Formula; System; Method; Remark; Result
SiO2/Si0.5Ge0.5(001) strained to Si; Si dangling bond (backed by two Si and one Ge, a centre of the Pb family) near the interface, 0.9 Å into the Si0.5Ge0.5 from interface 1, total charge 0, reaction: Si-Cl + H2O → Si-OH + HCl; HISS; "one path at one site in one model; not checked against measurements"; "E_rel of the initial state (ref. charge-neutral passivated site alone and free H2O) 0.28 eV; transition-state energy relative to the isolated neutral passivated site and gas-phase H2O 0.99 eV; E_final − [E(isolated neutral passivated site) + E(H2O, gas)] 0.72 eV"
N3≡Ga• dangling bond near the SiO2/Al0.25Ga0.75N polar-face interfaces; 0.6 Å into the Al0.25Ga0.75N from interface 1, the metal face, (0001), of Al0.25Ga0.75N against SiO2, total charge 0, reaction: among the atoms of Ga-Cl + H2O, a step that breaks Al-Cl and forms Al-O; RPBE; "one path at one site in one model; may include a change elsewhere in the stack; the reactants have a lower arrangement; not checked against measurements"; E_rel of the initial state (ref. charge-neutral passivated site alone and free H2O) 0.74 eV
N3≡Ga• dangling bond near the SiO2/GaN polar-face interfaces; 0.7 Å into the GaN from interface 1, the Ga face, (0001), of GaN against SiO2, total charge 0, reaction: among the atoms of Ga-H + H2O, a step that breaks Ga-H and O-H and forms Ga-O, Ga-H and H-H; HSE; "one path at one site in one model; not checked against measurements"; "E_rel of the initial state (ref. charge-neutral passivated site alone and free H2O) -1.26 eV; E_final − [E(isolated neutral passivated site) + E(H2O, gas)] -0.25 eV"
a Si dangling bond (backed by three O) near the interface of SiO2 on Si(001); 3.1 Å into the amorphous SiO2 from interface 1, total charge 0, reaction: Si-Cl + H2O → Si-OH + HCl; r²SCAN; "one path at one site in one model; the reactants have a lower arrangement; not checked against measurements"; E_rel of the initial state (ref. charge-neutral passivated site alone and free H2O) 0.24 eV